First-principles data

r²SCAN run on interstitial O near the interface of SiO₂ with the ±c faces of 4H-SiC, 4.9 Å into the 4H-SiC from interface 2, the C face, (000-1), of 4H-SiC against SiO2, bonded to 1 C + 2 Si at charge +2, bonded to 3 Si at charge -2 (remark: one site in one model; the same calculation in HSE06 missed its lab check) finished: defect level (0/-2) above EV of 4H-SiC = 2.35 eV